Task: estimate the r²SCAN result for F_i diffusion in Ta2AlC in P63/mmc, no. 194 (F adjacent to 2 Al and 1 Ta at the highest saddle for diffusion parallel to the (001) plane).
Answer: lower F vibrational frequency ħω normal to the jump path in a rigid host lattice 33 meV and higher F vibrational frequency ħω normal to the jump path in a rigid host lattice 39 meV

Q: What does r²SCAN give for F trapped at a vacancy of Ni in Ni2Al3 in P-3m1, no. 164 (F at a site neighboring 2 Al)?
A: The lowest of the three local vibrational mode energies of F (host atoms fixed) is 16 meV, the second-lowest of the three local vibrational mode energies of F (host atoms fixed) is 32 meV and the energy of the highest of the three local vibrational modes of F in a frozen host lattice is 57 meV.